First-principles data

formula, space group, system, method, remark, substitution energy [eV]
Ti3Sn, Pm-3m, "Mn substituting for Ti, 1 in 24", DFT (r2SCAN), "doubtful: the cells may be in different spin or electronic states, so their differences needn't come from the stated change", -0.19
HfNbZn2, P4/mmm, "Hf-site Ta (Ta_{Hf}), site fraction 1/8", hybrid DFT (HSE06), -, 0.32
Zr2Zn3Al3, Pmmm, "Zr-site Ti (Ti_{Zr}), site fraction 1/8", DFT (PBEsol), -, 0.46
SnGe5, Cm, "Sn-site In (In_{Sn}), site fraction 1/6", hybrid DFT (HSE06), doubtful: it includes the strain energy of another functional's geometry, 0.43